According to HSE, an O vacancy near the interface of SiO2 on polar 4H-SiC surfaces (d = 0.9 Å into a-SiO2 from interface 1, 4H-SiC(0001) Si face / a-SiO2) (remark: one site in one model; this method missed its lab check) has a Fermi level above the 4H-SiC VBM at which charge states +2 and 0 have equal formation energy of 0.35 eV.